Simulation summary

[r2SCAN+rVV10] AuCAs [Cmcm, #63]: ΔEf = 0.22 eV atom⁻¹